{"formula": "InSb (F-43m) at a substitutional Mg doping level of 2.3×10²⁰ cm⁻³ (In-site dopant fraction x = 1.56%)", "case": "periodically repeated neutral impurities, r2SCAN+rVV10 lattice of the pure host", "xc": "DFT-r2SCAN", "remark": "not checked against measurements", "spin-orbit correction to the Fermi level's depth below the valence band maximum of the undoped host with rigid bands at the same hole density [eV]": 0.124}